Computed values

| Crystal | System | Method | Remark | Result |
|---|---|---|---|---|
| β-Si3N4 (0001) surface with NH2 and NH densities of 6.0 and 6.0 nm⁻², respectively | reaction N-H* + AlEt3 → N-AlEt2* + C2H6 (first ligand exchange), lateral cell area of 1.50 nm² | rev-vdW-DF2//r²SCAN+rVV10 | not checked against measurements | adsorption energy of the reactant before it reacts (negative values mean binding) -1.42 eV; overall reaction energy, from separated reactants to separated products -1.32 eV; energy of the separated products relative to the separated reactants, at the best site found -1.81 eV; reaction energy to the adsorbed product state, referenced to the separated reactants, before desorption -1.56 eV; energy of desorption of the gaseous product 0.25 eV |
| AlCl3/O-terminated TiN(111), the O filling every site of the would-be next N layer | molecular adsorbate, areal density 1.08 nm⁻² | vdW-DF2 | not checked against measurements; an idealized termination; a bond of the surface opens | E_ad referenced to 0.5 Al2Cl6 -1.40 eV |
| InGaZnO4 quenched into the amorphous state at 3 K ps⁻¹ | O atom (bonded to 1 In and 3 Zn; 3.50 Å from the defect) at interstitial H (charge +1; as a hydroxyl; nearest metals Zn at 2.4 Å, Zn at 2.4 Å, In at 2.5 Å, Ga at 2.6 Å and Ga at 2.9 Å) | LAK on r²SCAN geometries | such values missed their lab check; a learned potential made the glass; includes a lasting rearrangement of the glass; the sign means little, as η is near 1 | NQCC C_Q for ¹⁷O -1.96 MHz |
| In-doped wurtzite AlN with In on 8.33% of cation sites, filling adjacent (0001) planes one after another | variable-cell relaxation to zero stress, Al44In4N48 supercell | r²SCAN | - | c-axis longitudinal acoustic velocity with piezoelectric stiffening 10.33 km/s |
| reaction Ru(CH3)(Cp)* → Ru(CH3)* + (Cp)* on Ru(0001) | - | r²SCAN+rVV10//rev-vdW-DF2 | the same calculation in rev-vdW-DF2 missed its lab check; DFT didn't follow the whole path | barrier height from the adsorbed reactant to the transition state 0.49 eV |
| bare amorphous HfO2 surface | reaction Hf(hfac)2* + Hhfac(g) → Hf(hfac)3* + H* (on O) at a top Hf atom (originally bonded to 5 O), A = 1.19 nm² per surface cell | r²SCAN+rVV10 | not checked against measurements; a state may be metastable; crowded by its periodic images; one patch of a glass that a learned potential made | reaction energy of the ligand's uptake -1.61 eV |
| bare Co(0001) | Mo atom (in C5MoO5; bonded to 5 C and O, and to 2 Co of the surface) of reacted Mo(CO)6 (split into C5MoO5 (on Co) and CO (on Co)), coverage 1.19 per nm² | r²SCAN+rVV10 | other products may be lower | shortest Mo–C bond 1.95 Å; longest Mo–C bond 2.44 Å; Mo-O bond distance 2.28 Å; minimum adsorbate–substrate bond length d(Mo–Co) 2.57 Å; length of the longest bond from molybdenum to surface cobalt 2.60 Å; Δz above the uppermost heavy atom of the adsorbate-free surface 2.3 Å |
| the aqueous cleavage of the Si-Si bond of SiH(NH2)2-SiH3 (a cluster model of silicon-rich nitride) by HF2⁻ | 3 further explicit waters, etchant at 1 mol/L, associative path | DLPNO-CCSD(T)/CBS//B3LYP-D4 plus ωB97M-V/SMD solvation | this method missed its lab check | ΔG(separated reactants → reactant complex) at 25 °C 38.2 kJ/mol; ΔG of the first intermediate (adduct) vs. separated reactants at 25 °C -30.5 kJ/mol; Gibbs energy of the Si–F bond-forming transition state (TS2) at 25 °C measured from the reactants at infinite separation 35.2 kJ/mol; G(INT2, adduct) − G(separated reactants) at 25 °C -1.3 kJ/mol; Gibbs energy of the third transition state relative to the separated reactants (Si-Si breaks, 25 °C) 21.7 kJ/mol; G(Int3) − G(separated reactants) at 25 °C (Int3: bond cleaved, new group on the centre) -24.8 kJ/mol |